We ran r2SCAN+U on wolframite-type iron(II) tungstate and found that its magnetic moment is 0.00 μB/atom.
When PbBi2ThSi3O12 (P213) is calculated with HSE06, the calculated band gap with spin-orbit coupling is 5.07 eV.
We ran r2SCAN on Li3Ti4O8 (R-3m) and found that its formation energy is -2.93 eV/atom.
We ran r2SCAN, intrinsic part, bands filled at 300 K on HgBiSb (Cm) and found that its spin Hall conductivity in r2SCAN is 280 ħ/e S/cm and its spin Hall conductivity in r2SCAN with the spin along its own flow is 279 ħ/e S/cm.
We ran r2SCAN+U on K2Cu3(SeO3)4 (C2/m) and found that its magnetic moment is 0.00 μB/atom.
We ran r2SCAN on Mg5Sc2O8 (I4/mmm) and found that its volume is 10.3 Å³/atom.
When Ba4Pd3Si16As4 (P-43n) is calculated with r2SCAN, the calculated least direct gap is 0.27 eV.
When BP (zincblende, F-43m) is measured, the thermal conductivity is 4.6 W/(cm K). When boron monophosphide (BP) (R3m) (temperature: 300) is calculated with Boltzmann equation in r2SCAN+rVV10, the mean lattice thermal conductivity in r2SCAN with dispersion forces at 300 K is 386.7 W/(m K), the lattice thermal conductivity in its worst direction at 300 K by the Boltzmann equation in r2SCAN is 325.78 W/(m K), the ratio of the best direction's lattice thermal conductivity to the worst's at 300 K by the Boltzmann equation in r2SCAN is 1.28, the mean width of the phonons, as a share of their frequency, at 300 K by the Boltzmann equation in r2SCAN is 0.15 % and the share of the lattice thermal conductivity that is tunnelling between modes at 300 K by the Boltzmann equation in r2SCAN is 0.04 %.
When Hg3Mo8Se16 (R-3m) is calculated with r2SCAN+rVV10 with the gap of HSE06, with independent particles, the highest principal refractive index at 1550 nm is 3.83.
When Li6BiTe2 (P-3m1) is calculated with r2SCAN+D4, the volume is 23.2 Å³/atom.
We ran r2SCAN+DMFT at 600 K with no U on the anions, paramagnetic, from the conductivity under 0.5 eV on TiNbO4 (I41md) (double counting: following, bands: r2scan, kelvin: 600, wavelength: 5000) and found that its plasma energy of the conductivity under 0.5 eV by DMFT is 3.17 eV.
When BONH2 (P21/c) is calculated with HSE06+D3, the magnetic moment is 0.00 μB/atom.
We ran r2SCAN on Ti4N5 (Cmcm) and found that its magnetic moment is 0.00 μB/atom.
We ran r2SCAN on silver metaantimonate (AgSbO3) (Pn-3) and found that its shear modulus is 37 GPa and its Young's modulus is 98 GPa.
When Ag2Hg2CdTe4 (I-42m) is calculated with r2SCAN+rVV10, the density is 7.83 g/cm³, the energy above competing phases is 85 meV/atom and the cohesive energy is 2.26 eV/atom.
We ran r2SCAN+rVV10 on a Ga3AlSb2As2(0 0 1) slab (P-4m2) and found that its surface energy is 0.93 J/m2.